| formula | space group | theory | mean distance from the Cl site to its 6 nearest neighbours [Å] |
|---|---|---|---|
| K2Tl3InCl6 | C2 | r²SCAN | 3.191 |